DFT results

Crystal  Space group  System  Theory  Remark  Result
beta-silicon nitride  #176  magnesium atom occupying a silicon lattice site adjacent to a carbon atom occupying a silicon lattice site, charge -1, spin 1/2, about C1 symmetry, nucleus: Mg with 4 N at 1.94 to 2.02 Å, part of the defect, 3.24 Å from the atom with the most spin  PBEsol on HSE06 geometries  -  quadrupole coupling eQVzz/h of ²⁵Mg 6.05 MHz; net spin on the atom (in its Voronoi cell) -0.001 electrons
w-aluminum nitride  -  oxygen atom occupying a nitrogen lattice site adjacent to a magnesium atom occupying an aluminum lattice site, charge +1, spin 1/2, about Cs symmetry, nucleus: Mg with 3 N at 1.98 to 2.21 Å and 1 O at 2.02 Å, part of the defect, 2.21 Å from the atom with the most spin  r2SCAN on HSE06 geometries  the sign means little, as η is near 1  quadrupole coupling eQVzz/h of ²⁵Mg -16.0 MHz
MgO  Fm-3m  Sc on Mg's site next to a vacancy of Mg, charge +1, spin 1, about C2v symmetry, nucleus: Mg with 6 O at 2.00 to 2.23 Å, 2.23 Å from the atom with the most spin, mean of 2 alike  HSE06 hybrid DFT  HSE06, which gave the structure, may spread the hole too far  quadrupole coupling eQVzz/h of ²⁵Mg 5.51 MHz; field-gradient asymmetry η 0.09; net spin on the atom (in its Voronoi cell) 0.007 electrons; net s spin on the atom (in its PAW sphere) -0.002 electrons; net p spin on the atom (in its PAW sphere) 0.001 electrons; net d spin on the atom (in its PAW sphere) 0.002 electrons
ferroelectric orthorhombic hafnia  -  tantalum atom occupying a hafnium lattice site adjacent to a magnesium atom occupying a hafnium lattice site, charge -2, spin 1/2, about C1 symmetry, nucleus: Mg with 6 O at 2.12 to 2.30 Å, part of the defect, 3.65 Å from the atom with the most spin  r2SCAN on HSE06 geometries  the electron may be partly the host's own  quadrupole coupling eQVzz/h of ²⁵Mg -5.34 MHz; net spin on the atom (in its Voronoi cell) 0.000 electrons
C  Fd-3m  Mg on C's site next to O on C's site, charge +2, spin 1, about C3v symmetry, nucleus: Mg with 1 O at 1.77 Å and 11 C at 1.87 to 2.57 Å, part of the defect, 1.87 Å from the atom with the most spin  PBEsol on HSE06 geometries  -  quadrupole coupling eQVzz/h of ²⁵Mg -2.81 MHz; net spin on the atom (in its Voronoi cell) 0.122 electrons
hexagonal boron nitride  -  hydrogen interstitial adjacent to a magnesium atom occupying a boron lattice site, at the measured lattice, charge -1, spin 1/2, about Cs symmetry, nucleus: Mg with 4 N at 1.95 to 2.25 Å and 1 H at 2.07 Å, part of the defect, 2.36 Å from the atom with the most spin  r2SCAN on HSE06 geometries  this charge is never the stable one  quadrupole coupling eQVzz/h of ²⁵Mg 16.5 MHz; net spin on the atom (in its Voronoi cell) 0.174 electrons
sapphire (aluminum oxide)  -  magnesium atom occupying an aluminum lattice site adjacent to a magnesium atom occupying an aluminum lattice site, charge -1, spin 1/2, about C1 symmetry, nucleus: Mg with 6 O at 1.95 to 2.06 Å, part of the defect, 2.02 Å from the atom with the most spin  HSE06 hybrid DFT  -  quadrupole coupling eQVzz/h of ²⁵Mg 5.98 MHz; field-gradient asymmetry η 0.59; net spin on the atom (in its Voronoi cell) -0.002 electrons; net s spin on the atom (in its PAW sphere) -0.001 electrons; net p spin on the atom (in its PAW sphere) -0.001 electrons